{"compound": "Sr2HfS4", "space_group": "Pbam", "method": "DFT (r2SCAN)", "crystal density [g/cm^3]": 4.57, "energy above the convex hull of competing phases [meV per atom]": 22, "crystal binding energy relative to isolated atoms [eV atom⁻¹]": 5.29}
{"compound": "SrCa(CO3)2", "space_group": "Pmc21", "method": "DFT (r2SCAN)", "crystal density [g/cm^3]": 3.34, "energy above the convex hull of competing phases [meV per atom]": 3, "crystal binding energy relative to isolated atoms [eV atom⁻¹]": 6.04}
{"compound": "fluorite-type PtGa2", "space_group": "Fm-3m", "method": "DFT (r2SCAN)", "crystal density [g/cm^3]": 10.62, "energy above the convex hull of competing phases [meV per atom]": -44, "crystal binding energy relative to isolated atoms [eV atom⁻¹]": 4.41, "density of states at the Fermi level [per eV per atom]": 0.36}
{"compound": "Na24Er7ScBr48", "space_group": "P-1", "method": "r2SCAN+rVV10", "crystal density [g/cm^3]": 4.13, "energy above the convex hull of competing phases [meV per atom]": 8}
{"compound": "Tl2Ag2GeTe4", "space_group": "Fmm2", "method": "DFT (r2SCAN)", "crystal density [g/cm^3]": 7.25, "energy above the convex hull of competing phases [meV per atom]": -5, "crystal binding energy relative to isolated atoms [eV atom⁻¹]": 2.75}
{"compound": "FeCoAl2", "space_group": "P4/mmm", "method": "DFT (r2SCAN)", "crystal density [g/cm^3]": 5.97, "energy above the convex hull of competing phases [meV per atom]": 44, "crystal binding energy relative to isolated atoms [eV atom⁻¹]": 4.49, "density of states at the Fermi level [per eV per atom]": 0.44}
{"compound": "PdGeSb", "space_group": "Pbca", "method": "r2SCAN+rVV10", "crystal density [g/cm^3]": 8.29, "energy above the convex hull of competing phases [meV per atom]": 22, "crystal binding energy relative to isolated atoms [eV atom⁻¹]": 4.07, "density of states at the Fermi level [per eV per atom]": 0.13}
{"compound": "Na2Sm2Ti3O10", "space_group": "I4/mmm", "method": "hybrid DFT (HSE06)", "crystal density [g/cm^3]": 5.28, "energy above the convex hull of competing phases [meV per atom]": 49}
{"compound": "NaRhSe2", "space_group": "R-3m", "method": "r2SCAN+rVV10", "crystal density [g/cm^3]": 5.88, "energy above the convex hull of competing phases [meV per atom]": 19, "crystal binding energy relative to isolated atoms [eV atom⁻¹]": 3.92}
{"compound": "MgGeP2", "space_group": "I-42d", "method": "DFT (r2SCAN)", "crystal density [g/cm^3]": 2.99, "energy above the convex hull of competing phases [meV per atom]": 5, "crystal binding energy relative to isolated atoms [eV atom⁻¹]": 3.50, "measured": "MgGeP2 (sphalerite, F-43m): density 2.92 g/cm³ (298 K, X-ray)"}
{"compound": "PtGe4", "space_group": "Ccce", "method": "DFT (r2SCAN)", "crystal density [g/cm^3]": 9.07, "energy above the convex hull of competing phases [meV per atom]": 161, "crystal binding energy relative to isolated atoms [eV atom⁻¹]": 4.27, "density of states at the Fermi level [per eV per atom]": 0.16}
{"compound": "AgZnF3", "space_group": "Pm-3m", "method": "r2SCAN+rVV10", "crystal density [g/cm^3]": 6.14, "crystal binding energy relative to isolated atoms [eV atom⁻¹]": 3.52}
{"compound": "Nb6IrGa", "space_group": "Pm-3", "method": "revTPSS", "crystal density [g/cm^3]": 10.10, "density of states at the Fermi level [per eV per atom]": 0.95}
{"compound": "double perovskite Sr2GdRuO6", "method": "DFT (r2SCAN)", "crystal density [g/cm^3]": 6.32, "energy above the convex hull of competing phases [meV per atom]": -15, "crystal binding energy relative to isolated atoms [eV atom⁻¹]": 5.78}
{"compound": "ScIr2O6", "space_group": "P-31m", "method": "DFT (r2SCAN)", "crystal density [g/cm^3]": 8.56, "energy above the convex hull of competing phases [meV per atom]": 110, "crystal binding energy relative to isolated atoms [eV atom⁻¹]": 5.52, "density of states at the Fermi level [per eV per atom]": 0.45}
{"compound": "Ag32F", "space_group": "Pm-3m", "system": "spin polarization neglected", "method": "DFT (r2SCAN)", "crystal density [g/cm^3]": 10.10, "crystal binding energy relative to isolated atoms [eV atom⁻¹]": 2.85, "density of states at the Fermi level [per eV per atom]": 0.278}
{"compound": "Sr23CuHf4O32", "space_group": "Cm", "method": "r2SCAN0", "crystal density [g/cm^3]": 5.34, "energy above the convex hull of competing phases [meV per atom]": 55}
{"compound": "Zr8C4O3", "space_group": "C2/m", "method": "DFT (r2SCAN)", "crystal density [g/cm^3]": 6.80, "energy above the convex hull of competing phases [meV per atom]": 50, "crystal binding energy relative to isolated atoms [eV atom⁻¹]": 7.35, "density of states at the Fermi level [per eV per atom]": 0.34}
{"compound": "ZnMnCl4", "space_group": "Cmcm", "method": "r2SCAN+U+rVV10", "crystal density [g/cm^3]": 3.21, "energy above the convex hull of competing phases [meV per atom]": 25}
{"compound": "La3Sb2Te", "space_group": "Immm", "method": "r2SCAN+rVV10", "crystal density [g/cm^3]": 6.33, "energy above the convex hull of competing phases [meV per atom]": -4, "crystal binding energy relative to isolated atoms [eV atom⁻¹]": 5.14, "density of states at the Fermi level [per eV per atom]": 0.35}
{"compound": "Zr3InN", "space_group": "Cmcm", "method": "DFT (r2SCAN)", "crystal density [g/cm^3]": 7.21, "energy above the convex hull of competing phases [meV per atom]": -52, "crystal binding energy relative to isolated atoms [eV atom⁻¹]": 5.90, "density of states at the Fermi level [per eV per atom]": 0.48}
{"compound": "HgCdOSe", "space_group": "Pca21", "method": "r2SCAN+rVV10", "crystal density [g/cm^3]": 8.06, "energy above the convex hull of competing phases [meV per atom]": 142, "crystal binding energy relative to isolated atoms [eV atom⁻¹]": 2.55, "density of states at the Fermi level [per eV per atom]": 0.01}
{"compound": "Sc2SbTe", "space_group": "R-3m", "method": "DFT (r2SCAN)", "crystal density [g/cm^3]": 5.51, "energy above the convex hull of competing phases [meV per atom]": 34, "crystal binding energy relative to isolated atoms [eV atom⁻¹]": 4.44, "density of states at the Fermi level [per eV per atom]": 0.53}
{"compound": "Mn3CoB4", "space_group": "Pm", "method": "DFT (r2SCAN)", "crystal density [g/cm^3]": 6.79, "energy above the convex hull of competing phases [meV per atom]": 38, "crystal binding energy relative to isolated atoms [eV atom⁻¹]": 5.28, "density of states at the Fermi level [per eV per atom]": 0.32}